Computed values

Calculations on ordered Sr₀.₂₅Ba₀.₇₅S (R3̄m) with LAK yield a formation energy of -2.45 eV atom⁻¹.
With WC, we obtain for GaAl₂As₃ (Immm) (remark: doubtful: it includes the strain energy of another functional's geometry) a formation energy of -0.19 eV atom⁻¹.
With PBEsol, we obtain for Sn₃PbGe₂Si₂ (C2) a formation energy of 0.14 eV atom⁻¹.
Calculations on Sc₂Co₂RuIr (C2/m) with MACE-MPA-0 (machine-learned potential) yield a formation energy of -0.49 eV atom⁻¹.
With r2SCAN, we obtain for Ba2ZnCd3O6 (C2) a formation energy of -1.82 eV atom⁻¹.
With rev-vdW-DF2, we obtain for TiSnTe₆ (Pm) a formation energy of -0.22 eV atom⁻¹.
With optB88-vdW, we obtain for Cu₃Ir (I4/mmm) a formation energy of 0.13 eV atom⁻¹.
With PBEsol, we obtain for HfSeH2 (R3m) a formation energy of -0.86 eV atom⁻¹.